First-principles data

DFT-PBEsol run on In2GaAlSb2P2 in P1 finished: mean atomic volume = 26.7 A^3/atom
r2SCAN+SOC run on Cd2SnSiAs4 in I-42m finished: mean atomic volume = 26.1 A^3/atom
DFT-r2SCAN run on trigonal W2Nb4C5Si in No. 156 finished: mean atomic volume = 11.9 A^3/atom
GFN1-xTB (tight binding) run on Ag5BrI4 in I4/mmm, -1% biaxial strain in the (110) plane finished: mean atomic volume = 27.9 A^3/atom
vdW-DF3-opt2 run on tetragonal calcium iridium nickel silicide CaIrNiSi2 in No. 119 finished: mean atomic volume = 15.9 A^3/atom
DFT-r2SCAN run on Sn3SeTe2 in Immm finished: mean atomic volume = 30.6 A^3/atom
DFT-PBEsol run on Ba4Ca4GaSn3 in P1 finished: mean atomic volume = 36.4 A^3/atom
vdW-DF3-opt1 run on KHgBiF6 in P-6 finished: mean atomic volume = 14.0 A^3/atom
WC run on monoclinic indium gallium aluminum nitride InGaAl2N4 in No. 8 finished: mean atomic volume = 12.0 A^3/atom
DFT-r2SCAN run on monoclinic rubidium iridium oxide Rb4IrO4 in No. 12 finished: mean atomic volume = 21.4 A^3/atom
r2SCAN+D3(BJ) run on HfZrSe3Te in P3m1 finished: mean atomic volume = 26.7 A^3/atom
r2SCAN+D3(BJ) run on C3S2 in Cmce, at 1 GPa finished: mean atomic volume = 19.0 A^3/atom